| crystal | space group | theory | result |
|---|---|---|---|
| WCo2 | Fd-3m | r²SCAN | density 13.60 g/cm3; average distance from each atom to its closest neighbor 2.488 angstrom; lattice constant a 6.654 angstrom; avg. NN distance at the W site (16 neighbors) 2.789 angstrom |
| Mg<sub>3</sub>PbS<sub>6</sub>Zn<sub>2</sub> | P1 | GGA-PBEsol | density 3.809 g/cm3; average distance from each atom to its closest neighbor 2.394 angstrom; lattice constant a 3.847 angstrom; lattice constant b 7.629 angstrom; c-axis length 9.516 angstrom; avg. NN distance at the Pb site (4 neighbors) 2.811 angstrom |
| MnNi<sub>6</sub> | R-3m | r²SCAN | density 8.749 g/cm3; average distance from each atom to its closest neighbor 2.470 angstrom; lattice constant a 2.520 angstrom; c-axis length 42.14 angstrom; avg. NN distance at the Mn site (12 neighbors) 2.515 angstrom |
| AgNiRhRu<sub>3</sub> | Amm2 | r²SCAN | density 11.42 g/cm3; average distance from each atom to its closest neighbor 2.531 angstrom; lattice constant a 2.702 angstrom; lattice constant b 4.450 angstrom; c-axis length 13.85 angstrom; average first-shell bond length around the Ru site 2.782 angstrom |
| Cd2Si | Fm-3m | r²SCAN | density 6.345 g/cm3; average distance from each atom to its closest neighbor 2.780 angstrom; lattice constant a 6.421 angstrom; avg. NN distance at the Cd site (4 neighbors) 2.780 angstrom |
| Zn5SnSe4Te2 | Pmm2 | GGA-PBEsol | density 6.579 g/cm3; average distance from each atom to its closest neighbor 2.723 angstrom; lattice constant a 3.484 angstrom; lattice constant b 11.29 angstrom; c-axis length 6.527 angstrom; avg. NN distance at the Zn site (6 neighbors) 2.767 angstrom |
| Au<sub>3</sub>S<sub>4</sub>Zr | P-43m | r²SCAN | density 6.398 g/cm3; average distance from each atom to its closest neighbor 2.480 angstrom; lattice constant a 5.947 angstrom; avg. NN distance at the Au site (4 neighbors) 2.535 angstrom |
| CGaTaZr | P-3m1 | r²SCAN | density 9.463 g/cm3; average distance from each atom to its closest neighbor 2.388 angstrom; lattice constant a 3.222 angstrom; c-axis length 13.81 angstrom; avg. NN distance at the Zr site (3 neighbors) 2.268 angstrom |